Calculated properties

Within r2SCAN meta-GGA, an H atom (of a hydroxyl; nearest O at 0.974 and 2.27 Å; its O has Zn at 2.05 Å (which has 4 O), In at 2.15 Å (4 O), Zn at 2.24 Å (5 O)) at interstitial H (charge -1; as a hydroxyl; nearest metals Zn at 2.4 Å, Zn at 2.5 Å, In at 2.5 Å, Zn at 2.5 Å and In at 2.9 Å) in amorphous In-Ga-Zn oxide (In:Ga:Zn = 5:1:6) (remark: such values missed their lab check, which had only other elements; a learned potential made the glass; metals trap two of the electrons, and in HSE06 such forms are almost never as stable as charge +1; includes a lasting rearrangement of the glass) is found to have a ²H C_Q of 0.272 MHz and a η<sub>Q</sub> of 0.04.
Within LAK on r2SCAN geometries, an H atom (of a hydroxyl; nearest O at 1.060 and 1.33 Å; its O has Zn at 1.95 Å (which has 4 O), In at 2.21 Å (6 O), In at 2.21 Å (5 O)) at interstitial H (charge -1; as a hydroxyl; nearest metals Zn at 2.2 Å, In at 2.4 Å, Zn at 2.5 Å, In at 2.6 Å and Zn at 2.6 Å) in a-In-Zn-O (cation ratio In:Zn = 1:3) (remark: such values missed their lab check, which had only other elements; a learned potential made the glass; it may ionize in a larger cell; metals trap two of the electrons, and in HSE06 such forms are almost never as stable as charge +1; includes a lasting rearrangement of the glass) is found to have a ²H C_Q of 0.085 MHz and a η<sub>Q</sub> of 0.17.
An H atom (of a hydroxyl; nearest O at 0.974 and 2.39 Å; its O has Ga at 1.94 Å (which has 4 O), Zn at 2.11 Å (4 O), In at 2.24 Å (6 O)) at interstitial H (charge +1; as a hydroxyl; nearest metals Ga at 2.3 Å, Zn at 2.6 Å, In at 2.6 Å, Zn at 3.1 Å and Zn at 3.4 Å) in low-density a-InGaZnO<sub>4</sub> (ρ = 5.24 g/cm³) was studied in HSE06 on r2SCAN geometries (remark: such values missed their lab check, which had only other elements; a learned potential made the glass), where its ²H C_Q equals 0.276 MHz and its η<sub>Q</sub> equals 0.07.
Within r2SCAN meta-GGA, an H atom (neighbours In at 1.82 Å (which has 4 O), In at 1.86 Å (5 O); nearest O at 2.43 and 2.60 Å) at interstitial H (charge -1; as H on metal; nearest metals In at 1.8 Å, In at 1.9 Å, In at 3.2 Å, In at 3.3 Å and In at 3.4 Å) in amorphous In<sub>2</sub>O<sub>3</sub> (a-In<sub>2</sub>O<sub>3</sub>) (remark: such values missed their lab check, which had only other elements; a learned potential made the glass; usually not the lowest form at this charge; includes a lasting rearrangement of the glass) is found to have a ²H C_Q of 0.084 MHz and a η<sub>Q</sub> of 0.09.
Within LAK on r2SCAN geometries, an H atom (of a hydroxyl; nearest O at 0.969 and 2.47 Å; its O has Ga at 1.92 Å (which has 5 O), In at 2.21 Å (6 O), In at 2.52 Å (6 O)) at interstitial H (charge +1; as a hydroxyl; nearest metals Ga at 2.4 Å, In at 2.6 Å, Ga at 2.9 Å, In at 3.0 Å and In at 3.2 Å) in a-In-Ga-O (cation ratio In:Ga = 1:1) (remark: such values missed their lab check, which had only other elements; a learned potential made the glass) is found to have a ²H C_Q of 0.290 MHz and a η<sub>Q</sub> of 0.05.
An H atom (neighbours In at 1.84 Å (which has 4 O), In at 2.03 Å (5 O); nearest O at 2.88 and 2.94 Å) at an O vacancy holding one H (charge +1; as H on metal; the missing O was bonded to 4 In; nearest metals In at 2.0 Å, In at 2.2 Å, In at 2.8 Å, In at 3.0 Å and In at 3.6 Å) in a-In-Zn-O (cation ratio In:Zn = 5:1) was studied in HSE06 on r2SCAN geometries (remark: such values missed their lab check, which had only other elements; a learned potential made the glass), where its ²H C_Q equals 0.050 MHz and its η<sub>Q</sub> equals 0.42.
Within LAK on r2SCAN geometries, an H atom (of a hydroxyl; nearest O at 0.985 and 1.85 Å; its O has Zn at 1.99 Å (which has 4 O), In at 2.12 Å (6 O), In at 2.55 Å (6 O)) at interstitial H (charge +1; as a hydroxyl; nearest metals Zn at 2.5 Å, Zn at 2.7 Å, Ga at 2.8 Å, In at 2.8 Å and In at 2.9 Å) in amorphous phase of In-Ga-Zn-O with 2:2:1 cation stoichiometry (remark: such values missed their lab check, which had only other elements; a learned potential made the glass) is found to have a ²H C_Q of 0.234 MHz and a η<sub>Q</sub> of 0.04.
Within HSE06 on r2SCAN geometries, an H atom (neighbours In at 1.85 Å (which has 5 O), In at 1.93 Å (4 O); nearest O at 2.67 and 2.91 Å) at an O vacancy holding one H (charge -1; as H on metal; the missing O was bonded to 4 In; nearest metals In at 1.9 Å, In at 2.0 Å, In at 2.3 Å, In at 2.3 Å and Ga at 3.5 Å) in amorphous In-Ga-Zn oxide (In:Ga:Zn = 3:1:2) (remark: such values missed their lab check, which had only other elements; a learned potential made the glass; metals trap two of the electrons, and in HSE06 such forms are almost never as stable as charge +1) is found to have a ²H C_Q of 0.066 MHz and a η<sub>Q</sub> of 0.14.
Within LAK on r2SCAN geometries, an H atom (neighbours In at 1.92 Å (which has 5 O), Zn at 2.04 Å (3 O), In at 2.13 Å (5 O); nearest O at 2.33 and 2.60 Å) at an O vacancy holding one H (charge -1; as H on metal; the missing O was bonded to 2 In and 2 Zn; nearest metals Zn at 2.0 Å, In at 2.1 Å, In at 2.3 Å, Zn at 2.4 Å and Ga at 2.7 Å) in amorphous phase of In-Ga-Zn-O with 2:1:2 cation stoichiometry (remark: such values missed their lab check, which had only other elements; a learned potential made the glass; it may ionize in a larger cell; metals trap two of the electrons, and in HSE06 such forms are almost never as stable as charge +1) is found to have a ²H C_Q of -0.031 MHz and a η<sub>Q</sub> of 0.86.
An H atom (neighbours In at 1.89 Å (which has 5 O), In at 1.93 Å (4 O); nearest O at 2.46 and 2.58 Å) at an O vacancy holding two H (charge 0; as two H on metals; the missing O was bonded to 3 In; nearest metals In at 1.9 Å, In at 2.2 Å, In at 2.3 Å, Zn at 2.9 Å and Zn at 3.2 Å) in amorphous In-Ga-Zn oxide (In:Ga:Zn = 4:2:3) was studied in LAK on r2SCAN geometries (remark: such values missed their lab check, which had only other elements; a learned potential made the glass), where its ²H C_Q equals 0.071 MHz and its η<sub>Q</sub> equals 0.05.
Within LAK on r2SCAN geometries, an H atom (neighbours Ga at 1.55 Å (which has 3 O); nearest O at 2.77 and 2.81 Å) at an O vacancy holding one H (charge -1; as H on metal; the missing O was bonded to 2 Ga and 2 Zn; nearest metals Ga at 1.8 Å, Zn at 2.6 Å, Zn at 2.8 Å, Zn at 3.3 Å and Zn at 3.4 Å) in amorphous Ga-Zn oxide (Ga:Zn = 1:2) (remark: such values missed their lab check, which had only other elements; a learned potential made the glass; metals trap two of the electrons, and in HSE06 such forms are almost never as stable as charge +1; includes a lasting rearrangement of the glass) is found to have a ²H C_Q of 0.083 MHz and a η<sub>Q</sub> of 0.04.
An H atom (neighbours In at 1.96 Å (which has 5 O), In at 2.03 Å (5 O); nearest O at 2.72 and 2.75 Å) at interstitial H (charge -1; as H on metal; nearest metals In at 2.0 Å, In at 2.0 Å, In at 2.8 Å, In at 2.9 Å and In at 3.0 Å) in amorphous In-Ga-Zn oxide (In:Ga:Zn = 3:1:1) was studied in r2SCAN meta-GGA (remark: such values missed their lab check, which had only other elements; a learned potential made the glass; usually not the lowest form at this charge; includes a lasting rearrangement of the glass), where its ²H C_Q equals 0.047 MHz and its η<sub>Q</sub> equals 0.12.